DFT results

crystal & space group & case & functional & remark & result & experiment \\
\hline
bcc Nb(110) surface & - & 14.0 Å thick & DFT-PBE & - & DOS within ~0.2 eV of E$_F$ 1.428 states/eV per atom & - \\
MnAlGe & - & (001) film, about 12 Å thick, with Mg for the outermost Al & DFT-PBEsol & - & electron work function 3.68 eV & - \\
ordered Ga$_{0.25}$Al$_{0.75}$Sb & Amm2, No. 38 & - & revPBE & - & calculated bandgap 0.59 eV & - \\
Sb$_2$Te$_3$ & R$\bar{3}$m, No. 166 & - & SevenNet-0+D3(BJ) (machine-learned potential) & - & formation enthalpy -0.15 eV atom⁻¹ & formation enthalpy -14 kcal/mol (reduced to 298 K from high-temperature data, EMF) \\
IrCoSi$_2$ & P2$_1$, No. 4 & - & MACE-MPA-0 (machine-learned potential) & - & shear modulus (VRH average) 109.0 GPa; E$_{Hill}$ 287.9 GPa; isotropic Poisson ratio (VRH) 0.321; isotropic aggregate V$_P$ 6.263 km/s; transverse wave speed c$_T$ in a polycrystalline solid 3.217 km/s; Debye temperature from elastic wave velocities 467.1 K & - \\
Si3H & - & sheet, with F for the outermost H & DFT (LDA) & - & ionization potential 6.61 eV & - \\
Ag$_3$Pd & Pm$\bar{3}$m, No. 221 & - & MACE-MPA-0 (machine-learned potential) & - & mean atomic volume 17.2 Å³/atom & - \\
SbTe$_2$I & Pmma, No. 51 & - & DFT-r2SCAN & - & lattice parameter a 11.75 Å; b-axis lattice constant 4.348 Å; c-axis lattice parameter 5.827 Å & - \\
ZrCoBi & F-43m & (110) surface, 6.6 Å film & DFT-r2SCAN & - & average nearest-neighbor distance ⟨d$_{NN}$⟩ 2.577 Å; slab thickness between the outermost nuclei 4.821 Å; closest atom–atom distance 2.442 Å & - \\
zincblende BP(110) surface & - & 8.0 Å thick & WC & - & electron affinity (EA) 4.97 eV & - \\
ordered Sn$_{0.5}$Ge$_{0.5}$(10$\bar{1}$0) surface & P6$_3$mc, No. 186 & 11.2 Å thick hydrogen-passivated film & r2SCAN+D3(BJ) & - & electron affinity (EA) 3.78 eV & - \\
FeSe & P4/nmm & sheet, 2 layers & DFT-PBE & doubtful & DOS within ~0.2 eV of E$_F$ 0.736 states/eV per atom & - \\